compound	space group	method	remark	formation energy [eV per atom]
Rb3VTe4	I-43m	LDA	-	-0.68
LiPd2Mn	Fm-3m	MACE-MPA-0 (machine-learned potential)	-	-0.38
Co5Rh	P-62m	r2SCAN+rVV10	-	0.00
Zr6CSn	R-3	MS-B86bl	-	-0.42
Al4Hf2Y	I4/mmm	r²SCAN	-	-0.44
K5CsP2	P3m1	r²SCAN	-	-0.33
BiCoTi3	P21/m	HSE	-	-0.14
Zn4Mn2Sc	I4/mmm	r²SCAN	not the ground state	-0.22